Compound	Space group	Theory	Result
trigonal H$_{4}$Mg$_{3}$O$_{5}$	P-3m1, trigonal	PBEsol+D3	Hill-averaged shear modulus G$_{H}$ 49.72 GPa; E$_{Hill}$ 124.1 GPa; C$_{11}$ 197.1 GPa; C$_{12}$ 58.40 GPa; C$_{13}$ 20.69 GPa
trigonal Au-Pd-Sn compound AuPdSn$_{2}$	P-31m, trigonal	MACE-MPA-0 (machine-learned potential)	Hill-averaged shear modulus G$_{H}$ 21.31 GPa; E$_{Hill}$ 58.81 GPa; C$_{11}$ 101.5 GPa; C$_{12}$ 79.35 GPa; C$_{13}$ 54.31 GPa; C$_{33}$ 158.7 GPa
hexagonal Pb-Bi compound Pb$_{2}$Bi	P6$_{3}$/mmc, hexagonal	PET-OMAD-S (machine-learned potential)	Hill-averaged shear modulus G$_{H}$ 3.96 GPa; E$_{Hill}$ 11.54 GPa; C$_{11}$ 56.13 GPa; C$_{12}$ 54.41 GPa; C$_{13}$ 24.21 GPa; C$_{33}$ 85.58 GPa
tetragonal GeS$_{4}$Si	P-4m2, tetragonal	PBE+D3(BJ)	Hill-averaged shear modulus G$_{H}$ 19.44 GPa; E$_{Hill}$ 48.83 GPa; C$_{11}$ 160.2 GPa; C$_{12}$ -5.74 GPa; C$_{13}$ 11.04 GPa